{"compound": "Pd2NiSn", "space_group": "Fm-3m", "system": "on the lattice of Pd2AgSn", "method": "PBEsol", "net magnetic moment [μB/atom]": 0.00}
{"compound": "HfAg5", "space_group": "P4/mmm", "method": "PBEsol", "elastic constant C33 [GPa]": 148.0, "elastic constant C44 [GPa]": 60.23, "Drude plasma energy (mean over directions) [eV]": 5.746, "Drude plasma energy (in the basal plane) [eV]": 6.056, "Drude plasma energy (along c) [eV]": 5.069, "resistivity times mean free path, ρλ (mean over directions) [10⁻¹⁶ Ω m²]": 10.32}